DFT results

crystal	symmetry	system	theory	result
In6AlP3Sb4	R3m	external pressure of 0.5 GPa	PET-OMat-S (machine-learned potential)	lowest zone-centre optic mode frequency (negative when imaginary) 21.28 1/cm
CoCuSn2	Pnnm	-	SevenNet-0 (machine-learned potential)	lowest zone-centre optic mode frequency (negative when imaginary) 47.43 1/cm
LiRhIn2	Fm-3m	-	r2SCAN	lowest zone-centre optic mode frequency (negative when imaginary) 137.3 1/cm
SnGeSi2O8	Immm	-	PBEsol	lowest zone-centre optic mode frequency (negative when imaginary) 132.3 1/cm; mean clamped-ion dielectric constant 3.995; n∞ (orientational average) 1.999